Simulation summary

[DFT (r2SCAN)] diffusion of the pair of substitutional Si and a vacancy on Al sites along the Σ5 (310)[001] symmetric tilt grain boundary in θ-CuAl2 (remark: not checked against measurements): migration barrier (along [001]) = 1.29 eV, migration barrier (along [1-30]) = 1.68 eV, migration barrier in the easiest direction minus the bulk's = 0.53 eV, migration barrier in the easiest direction minus the bulk's, plus the segregation energy = -0.48 eV
[hybrid DFT (HSE06)] monoclinic HfO₂, In_Hf-F_O associate, charge +1, spin 1/2, on the O site with 3 Hf at a mean 2.08 Å, about C1 symmetry, nucleus: O with 3 Hf at 2.04 to 2.16 Å, 2.69 Å from the atom with the most spin: net p spin on the atom (in its PAW sphere) = 0.070 electrons
[HSE06 ΔSCF on r2SCAN geometries] monoclinic Ga₂O₃, Au_Ga defect, charge -2, on the Ga site with 6 O at 1.94 to 2.07 Å, atom: O with 2 Ga at 1.86 to 1.88 Å and 1 Au at 2.04 Å, 2.0 Å from the defect (remark: such values missed their lab check): core-level O 1s binding-energy shift (relative to the same site in the perfect crystal) = -0.97 eV, core-level O 1s binding-energy shift (relative to the mean over O's sites in the perfect crystal) = -1.20 eV
[LAK on r2SCAN geometries] amorphous Ga-Zn oxide (Ga:Zn = 1:5), O atom (bonded to 1 Ga and 3 Zn; 3.36 Å from the defect) at interstitial H (charge +1; as a hydroxyl; nearest metals Zn at 2.5 Å, Ga at 2.5 Å, Zn at 2.5 Å, Zn at 2.6 Å and Zn at 2.7 Å) (remark: such values missed their lab check; a learned potential made the glass): quadrupole coupling C_Q of ¹⁷O = 1.26 MHz
[r2SCAN+rVV10] SiO₂(101) (α-cristobalite, single SiOH: 4.9 nm⁻²), C atom (in a molecule with no bond to the surface; bonded to 3 H and C; one of 4 alike) of intact adsorbed Ni(acac)2, at a coverage of 0.61/nm²: bond length C-H = 1.09 Å, bond length C-C = 1.50 Å, height above the adsorbate-free surface's top heavy atom = 1.9 Å
[LAK on r2SCAN geometries] In-Ga-Zn oxide (amorphous, 5:1:3 metal atomic ratio), O atom (bonded to 3 In; 2.62 Å from the defect) at an O vacancy with one H 3.7 Å away (charge +1; as H on metal; the missing O was bonded to 3 In and 1 Zn; the metals nearest to the vacant site are Zn at 1.6 Å, In at 2.1 Å, In at 2.6 Å, Zn at 3.0 Å and In at 3.0 Å) (remark: such values missed their lab check; a learned potential made the glass): quadrupole coupling C_Q of ¹⁷O = 4.12 MHz
[r2SCAN with HSE06 band edges] cubic Al3 As4 In1 (space group P4̄3m), Sr_Al defect, ordered compound, μi set to the pure elements (remark: not converged with the cell's size; not checked against measurements): formation energy with Fermi level in mid gap = 0.72 eV, most stable charge with Fermi level in mid gap = -1 e
[TASK] an O vacancy near the interface of amorphous SiO2 on monolayer MoS2, 6.1 Å into the amorphous SiO2 from interface 1, at a site bonded to 2 Si (remark: one site in one model; the same calculation in HSE06 missed its lab check): effective correlation energy U (charge +1) = -0.58 eV
[DFT (PBEsol)] adsorbed aluminum cluster of 4 atoms on single-layer MoSe₂, lowest-lying isomer found, unreacted with the support (remark: the same calculation in r2SCAN+rVV10 missed its lab check): binding energy per atom against isolated adatoms (positive if bound) = 0.71 eV, energy per atom relative to the bulk metal = 1.55 eV, binding energy per atom against free atoms (positive if bound) = 2.26 eV, energy to split into adsorbed clusters of 2 and 2 atoms = 1.84 eV
[r2SCAN+rVV10] wurtzite Al₀.₆₇Sc₀.₃₃N alloyed with Y at 16.7% of the cation sites, (0001) film, equibiaxial strain -3%, one SQS realization (Al₂₄Sc₁₆Y₈N₄₈), lowest unconstrained path found for polarization switching in 48 f.u. (remark: not checked against measurements): switching barrier = 57.8 meV per formula unit
[HSE06 on r2SCAN geometries] In-Ga-Zn oxide (amorphous, 2:3:1 metal atomic ratio), Ga atom (with a share of the trapped electrons; neighbours O at 1.85, 1.90 and 1.93 Å; nearest metal Ga at 2.44 Å; 1.69 Å from the defect) at an O vacancy (charge 0; the missing O was bonded to 1 In and 2 Ga; nearest metals Ga at 1.7 Å, Ga at 1.8 Å, In at 2.6 Å, In at 3.2 Å and Zn at 3.5 Å) (remark: such values missed their lab check; a learned potential made the glass): quadrupole coupling C_Q of ⁷¹Ga = -14.1 MHz, field-gradient asymmetry η = 0.81
[rev-vdW-DF2] reaction Ru(CH2CHCH2)2(cod)* → Ru(CH2CHCH2)(cod)* + CH2CHCH2* on Ru(0001) precovered with 10.1 H per nm², 1.59 nm² cell, cod: 1,5-cyclooctadiene (remark: this method missed its lab check on clean surfaces' barriers; the search may have missed a lower arrangement of the layer): activation barrier from the adsorbed reactant = 0.66 eV
[hybrid DFT (HSE06)] O vacancy with added H near the interface of nitrided SiO2 on the polar faces of 4H-SiC, 0.6 Å past interface 2 into nitrided amorphous SiO₂ on the 4H-SiC(0001̄) C face (remark: one site in one model): net spin moment (charge state 0) = 1 μB, length of the H atom's shortest bond, to C (charge state 0) = 1.096 Å, intrinsic atomic orbital (IAO) charge of the H atom (charge state 0) = 0.21 e, largest Hirshfeld spin of one atom, on Si (charge state 0) = 0.65 μB
[r2SCAN-D4//ωB97X-D3(BJ)] gas-phase reaction WBr₅ + HI → WBr₄I + HBr (remark: the same calculation in ωB97M-V missed its lab check on transition metals' reaction enthalpies; strong spin-orbit coupling is left out): reaction enthalpy at 298 K = 1.5 kJ/mol
[DFT (r2SCAN)] amorphous In-Ga-Zn oxide (In:Ga:Zn = 1:4:1), O atom (bonded to 2 Ga and 1 Zn; 3.36 Å from the defect) at interstitial H (charge -1; as H on metal; nearest metals In at 1.8 Å, In at 3.0 Å, Ga at 3.1 Å, Ga at 3.2 Å and Ga at 3.2 Å) (remark: not checked against measurements; a learned potential made the glass; usually not the lowest form at this charge; includes a lasting rearrangement of the glass; without the cell's charged background, about 0.2 eV higher per unit of positive charge; with the core hole its sign may differ): initial-state O 1s binding-energy shift (relative to its element's mean in the defect-free film) = -0.23 eV, initial-state O 1s binding-energy shift (relative to the same atom without the defect) = 0.09 eV
[DFT (r2SCAN)] amorphous In-Ga-Zn oxide (In:Ga:Zn = 4:1:1), O atom (bonded to 2 In and 1 Ga; to 3 In and 1 Ga without the defect; 2.47 Å from the defect) at an O vacancy holding one H (charge -1; as H on metal; the missing O was bonded to 1 In and 2 Ga; nearest metals Ga at 1.6 Å, In at 1.7 Å, Ga at 2.1 Å, In at 3.5 Å and In at 3.6 Å) (remark: not checked against measurements; a learned potential made the glass; it may ionize in a larger cell; metals trap two of the electrons, and in HSE06 such forms are almost never as stable as charge +1; without the cell's charged background, about 0.2 eV higher per unit of positive charge; with the core hole its sign may differ): initial-state O 1s binding-energy shift (relative to its element's mean in the defect-free film) = 0.00 eV, initial-state O 1s binding-energy shift (relative to the same atom without the defect) = -0.21 eV